Crystal  Symmetry  System  Method  Remark  Result
interstitial O near the interface of SiO2 on Si(001) under 1.5% biaxial compression  -  0.1 Å into the Si from interface 1, bonded to 2 Si at charge 0, bonded to 2 Si at charge -2, Fermi level at the VBM of Si, against O2 molecules  HSE  one site in one model; not checked against measurements  formation energy (q = 0) -3.88 eV; formation energy (q = -2) 0.68 eV
gas-phase DEA reaction PHBr + e⁻ → PBr + H⁻  -  -  PBE0-D3(BJ)//ωB97X-D3(BJ)  not checked against measurements  thermochemical threshold at 0 K 2.39 eV
amorphous indium-zinc oxide (1:1 In:Zn)  -  O atom (bonded to 1 In and 3 Zn; 2.73 Å from the defect) at an O vacancy (charge +2; the missing O was bonded to 1 In and 3 Zn; nearest metals Zn at 1.9 Å, In at 2.1 Å, Zn at 2.2 Å, Zn at 3.1 Å and Zn at 3.2 Å)  LAK on r²SCAN geometries  such values missed their lab check; a learned potential made the glass  ¹⁷O QCC (C_Q) 2.71 MHz
hydroxylated bixbyite In2O3(111), with 3.4 bridging OH per nm²  -  reaction O-H* + Si2Cl6 → O-Si(SiCl3)Cl2* + HCl (first ligand exchange; SiCl3 = trichlorosilyl), 1.78 nm² cell  HSE06-D3(BJ)//r²SCAN+rVV10  not checked against measurements  adsorption energy of the reactant before it reacts (negative values mean binding) -1.86 eV; energy of the separated products relative to the separated reactants, at the best site found -1.55 eV
bare Co(0001)  -  surface Co atom (bonded to 9 Co, and to 2 C of the adsorbate; 0.2 Å above the adsorbate-free surface's top heavy atom) beside intact adsorbed acetylacetone (enol), coverage 1.19 per nm²  r²SCAN ΔSCF on r²SCAN+rVV10 geometries  its lab check passed, but had no case like this; about the mean of a spin-split line  Co 2p3/2 BE shift from the substrate signal -0.06 eV; initial-state part of BE(Co 2p3/2) − BE(substrate Co 2p3/2) -0.24 eV; Co 2p3/2 final-state shift vs. the substrate line 0.18 eV
MoO2Br2* → MoOBr2* + O* on Mo(110) precovered with 10.7 H/nm²  -  1.12 nm² cell  RPBE//rev-vdW-DF2  the layer rearranges into a higher form than its reference, and a lower one may exist  apparent activation barrier, referenced to the gas-phase reactant -1.85 eV; transition-state destabilisation relative to the clean surface, both energies referenced to the gas (positive = less stable) 1.12 eV
the aqueous cleavage of the Si-N bond of Si(NHSiH3)2(NH2)-NHSiH3 (a cluster model of silicon nitride) by water  -  3 further explicit waters, in pure water, associative path  ωB97M-V/C-PCM//B3LYP-D4  this method missed its lab check  Gibbs free energy of association of the separated reactants into the reactant complex at 25 °C 22.1 kJ/mol; G_rel of the 1st TS (forming Si–O bond, 25 °C, zero at separated reactants) 90.8 kJ/mol; ΔG for forming the first intermediate, an adduct, from the separate reactants at 25 °C 7.2 kJ/mol; Gibbs free energy of TS2 (2 H transfers) relative to the separated reactants at 25 °C 63.9 kJ/mol; G_rel of intermediate 2 (adduct, 25 °C, reference: reactants at infinite separation) 41.6 kJ/mol; relative free energy of the product complex (PC) at 25 °C, with the sum of the isolated reactants set to zero -26.9 kJ/mol
gas-phase reaction Al(CH3)2I → Al(CH2)I + CH4  -  -  transition-state theory on CCSD(T)//PBE0-D3(BJ) with Lindemann falloff  the same calculation in ωB97M-V missed its lab check on main-group rates  log10 k (s⁻¹) at 300 °C in 100 Pa N2 -17.5
elementary step Mo(NH)F2* → MoNF2* + H* on β-Mo2N(001) (Mo/N termination)  -  -  rev-vdW-DF2  this method puts whole depositions too far uphill  reaction energy for separately adsorbed reactants and products 0.07 eV
formation of Ge(OH)(OSiH3)3 and SiH4 from H2O and Ge(SiH3)(OSiH3)3 in aqueous solution  -  undissociated molecules at 1 mol/L in pure water, no explicit solvent  DLPNO-CCSD(T)/CBS//B3LYP-D4 plus ωB97M-V/SMD solvation  checked against only a few measurements  free-energy change ΔG from reactants to products at 25 °C -18.7 kJ/mol
a-In–Ga–Zn–O with cation ratio In:Ga:Zn = 2:1:2  -  O atom (bonded to 2 In and 1 Zn; 2.90 Å from the defect) at an O vacancy holding two H (charge 0; as two H on metals; the missing O was bonded to 3 In and 1 Ga; nearest metals Ga at 1.9 Å, In at 2.3 Å, In at 2.6 Å, In at 2.6 Å and Ga at 3.3 Å)  HSE06 on r²SCAN geometries  such values missed their lab check; a learned potential made the glass  ¹⁷O QCC (C_Q) 4.31 MHz
Au_1 on Ta(110)  -  -  RPBE  the same calculation in r2SCAN+rVV10 missed its lab check on metal adatoms  E_ads (vs. isolated atom, negative = bound) -3.698 eV
amorphous indium-gallium oxide (1:1 In:Ga)  -  O atom (neighbours Ga at 1.87 Å (which has 4 O), In at 2.04 Å (4 O), In at 2.20 Å (4 O); 2.53 Å from the defect) at an O vacancy (charge 0; the missing O was bonded to 3 In; nearest metals In at 1.8 Å, In at 2.0 Å, In at 2.0 Å, Ga at 3.2 Å and In at 3.6 Å), 1 eV broadening, energy scale calibrated to ZnO's measured peak  LAK with a full core hole on r²SCAN geometries  not checked against measurements; a learned potential made the glass  O K-edge absorption cross section at the 1st of 3 peaks 0.80 Mb; oxygen K-edge photoabsorption cross section at peak 2 of 3 0.82 Mb; O K-edge XAS peak height (absolute cross section, 3rd of 3 peaks) 0.40 Mb
oxygen vacancy near the a-HfO2/a-InGaZnO4 interface  -  0.7 Å into the amorphous HfO2 from interface 2, total charge 0, reaction: the O vacancy + H2 → 2 H on its cations  r²SCAN + harmonic transition-state theory  one path at one site in one model; a lower spin state wasn't relaxed; only H's modes are counted; no tunnelling; not checked against measurements  reverse H/D kinetic isotope effect at 125 °C 3.2; reverse H/D kinetic isotope effect at 400 °C 2.0
gas-phase dissociative ionization e⁻ + MoCpBr2 → MoBr2⁺ + Cp + 2 e⁻  -  -  PBE0-D3(BJ)//ωB97X-D3(BJ)  not checked against measurements  thermochemical threshold at 0 K 12.22 eV
HF attack on a ScF2(H2O)-OSc(OH)2(H2O) cluster representing Sc2O3 with Sc–O bond rupture in aqueous medium  -  3 further explicit waters, etchant at 1 mol/L, a path on which the metal first binds the new group  LC-ωPBE-D3(BJ)/SMD//B3LYP-D4  this method missed its lab check; in ωB97M-V/SMD it lies below a neighboring minimum, so is no barrier from that side; includes the metal's uptake of water; the metal may hold too few waters; forms with a further bridge, which can be much lower, were left out  free energy of the second transition state (Sc–O bond breaking) relative to the isolated reactants at 25 °C -66.8 kJ/mol
O2 on Ir(111) with 1.2 preadsorbed MeCp ligands per nm²  -  1.61 nm² cell  rev-vdW-DF2  this method missed its lab check on clean surfaces  energy of adsorption (negative = exothermic) -1.73 eV
Rh(c-CCHCHCHCH)(CH2CHCHCH2)* → Rh(CH2CHCHCH2)* + c-CCHCHCHCH* on Rh(111)  -  -  harmonic transition-state theory on optB88-vdW//rev-vdW-DF2  the same calculation in rev-vdW-DF2 missed its lab check on barriers  log10 k_fwd (s⁻¹) at 200 °C 3.7; log10 k_fwd (s⁻¹) at 300 °C 5.2; log10 k_fwd (s⁻¹) at 400 °C 6.3; log10 of the reverse reaction rate per site in s⁻¹ at unit coverages and 300 °C 12.5
amorphous indium-zinc oxide (1:5 In:Zn)  -  O atom (bonded to 2 In and 2 Zn; 2.83 Å from the defect) at an O vacancy holding two H (charge +2; as one H on metal and a hydroxyl; the missing O was bonded to 3 In; nearest metals In at 2.1 Å, In at 2.2 Å, In at 2.9 Å, Zn at 3.5 Å and In at 3.6 Å)  HSE06 on r²SCAN geometries  such values missed their lab check; a learned potential made the glass; the sign means little, as η is near 1  ¹⁷O QCC (C_Q) -2.05 MHz
diamond cubic Si  Fd-3m  B on Si's site next to N on Si's site, charge -1, spin 1/2, about C3v symmetry, nucleus: Si with 4 Si at 2.36 to 2.39 Å, 8.16 Å from the atom with the most spin, mean of 6 alike  DD-PBE0 on HSE06 geometries  sensitive to the k-mesh; rough, as it's sensitive to the k-mesh; the isotropic part lacks core polarization  ²⁹Si a_iso -7.19 MHz; ²⁹Si dipolar hyperfine coupling T (A∥ = a_iso + 2T) -0.13 MHz
zinc-blende ZnTe  -  substitutional Si impurity at the Zn site (Si_Zn), in the growth that favours it most, with chemical potentials relative to the elements of 0 eV for Si and -0.91 eV for Zn  r²SCAN+rVV10 with HSE06 band edges  not checked against measurements  formation energy in the +2 charge state with the Fermi level at the valence band maximum -0.08 eV; formation energy in the +1 charge state with the Fermi level at the valence band maximum 0.80 eV; formation energy in the 0 charge state with the Fermi level at the valence band maximum 1.87 eV; formation energy in the -1 charge state with the Fermi level at the valence band maximum 4.21 eV; formation energy in the -2 charge state with the Fermi level at the valence band maximum 6.29 eV; formation energy with the Fermi level at midgap 1.87 eV
monoclinic HfO2  P2_1/c, monoclinic  F-H pair (F_O–H_i), in its lowest form at each charge  HSE  its two charges lie on unlike sites or axes; it may have changed its form; not checked against measurements  ε(0/-2) − E_VBM at -2% biaxial (001) strain 5.769 eV
CHC* + O* → C2* + OH* on Cu(111)  -  -  optB88-vdW//rev-vdW-DF2  the same calculation in rev-vdW-DF2 missed its lab check  activation energy Ea (reference: reactants adsorbed separately) 0.89 eV
a-SiO2 (4.1 OH/nm²)  -  reaction O-H* + HfCp(OMe)3 → O-Hf(C5H5)(OMe)2* + MeOH (HfCp(OMe)3 = (cyclopentadienyl)trimethoxohafnium) at a full inhibitor layer of acetic acid (bound by AcOH + OH* → C2H3O2* + H2O; 3.4 per nm²), less one molecule per cell,, 1.45 nm² cell  r²SCAN+rVV10  not checked against measurements; one patch of a glass that a learned potential made; the slab has a lower form  energy of the transition state with respect to the separated reactants -0.62 eV; activation barrier relative to the adsorbed state 0.54 eV; ΔE‡ shift of the TS level by the inhibitor (inhibited − uninhibited, best site on each) 0.52 eV; reaction energy from the separated reactants to the adsorbed products -1.26 eV; ΔE_rxn (separated reactants → separated products) -0.68 eV